| crystal | system | method | remark | CN_eff (cation layer 1 from the polarization's positive face) | CN_eff (cation layer 2 from the polarization's positive face) | CN_eff (cation layer 3 from the polarization's positive face) | CN_eff (cation layer 4 from the polarization's positive face) | CN_eff (cation layer 5 from the polarization's positive face) |
|---|---|---|---|---|---|---|---|---|
| a free-standing (111) film of 5 cation layers cut from rhombohedral (R3) HfO2 | indexed on a 5.1 × 5.1 × 5.1 Å cell, with 2 × (O replaced by 2 F) on each face per 44 Å² cell, faces named by its polarization as cut | r²SCAN+rVV10 | not checked against measurements; the film left that phase as it relaxed, and what it became depends on the search | 5.7 | 6.0 | 6.2 | 6.0 | 5.7 |